DFT results

PET-OMAD-S+D3(BJ) (machine-learned potential) predicts that MgHg₂Zn₅S₈ [P3m1] has a volume of 20.4 Å³/atom.

WC gives Ti₈CO [Fm3̄m] a formation energy of -0.80 eV/atom.

SevenNet-0 (machine-learned potential) predicts that KIF₆ [R3̄] (remark: doubtful) has a volume of 17.4 Å³/atom.

PET-OMat-S (machine-learned potential) gives TaSn [P6/mmm] a volume of 23.4 Å³/atom.

PET-OMAD-S (machine-learned potential) gives SnSiS4 [I-4] a volume of 24.8 Å³/atom.

DFT-r2SCAN predicts that Ba₂O₅I [C2] (remark: without LO-TO splitting) has a highest zone-center phonon of 706 cm-1.

r2SCAN+SOC gives CaZnGa₂Al [I4̄m2] (biaxially strained by +1.5% in the (001) plane) a volume of 19.5 Å³/atom.

DFT-r2SCAN gives Ba6ZrSe6S2 [I4/mmm] a mean electronic relative permittivity of 4.722, a long-wavelength refractive index (mean over directions) of 2.173 and a birefringence (extraordinary less ordinary index) of -0.001.

DFT-PBEsol predicts that TaIrZn [Imm2] has a lowest optical phonon at the zone centre (negative if imaginary) of 98.06 cm⁻¹, an electron-phonon coupling constant λ of 0.909 and an electrons' mean free path at 300 K of 2.958 nm.

DFT-PBEsol predicts that Ba4CaSe5 [I4/mmm] (on the lattice of Ba4CaTe5) has a lowest optical phonon at the zone centre (negative if imaginary) of -70.76 cm⁻¹, a mean electronic relative permittivity of 5.167, a long-wavelength refractive index (mean over directions) of 2.273 and a birefringence (extraordinary less ordinary index) of -0.003.

HSEsol gives zircon-type LuPO4 [I41/amd] (at 6 GPa) a calculated band gap of 8.19 eV. In the lab, LuPO4 (I41/amd) at ambient pressure shows a band gap of 8.27 eV (approximate).

r2SCAN+D3(BJ) predicts that RbAlSi [P6₃/mmc] (in the KAlSi lattice) has a calculated band gap of 0.49 eV.